First-principles data

zinc-blende indium phosphide (F-43m, cubic), Sn-on-In substitution neighboring a P vacancy (Sn(In)–V(P)), charge +2, atom: P with 3 In at 2.57 to 2.59 Å and 1 Sn at 2.61 Å, 2.6 Å from the defect
functional: DFT (r2SCAN)
P Bader charge q (ground state): -0.83 e
P Bader charge variation ΔQ with respect to the perfect lattice: -0.01 e